Computed values

With DD-r2SCANH with spin-orbit coupling, we obtain for TiNbN3 (space group R-3, no. 148) a theoretical band gap of 1.70 eV.